Calculated properties

| compound | symmetry | theory | remark | Sc2Nb3C4–Y2Nb3C4 mixing energy (C2/m endmembers as reference) [meV atom⁻¹] |
|---|---|---|---|---|
| YScNb3C4 | Cm, no. 8 | hybrid DFT (HSE06) | doubtful: it includes the strain energy of another functional's geometry | 11.79 |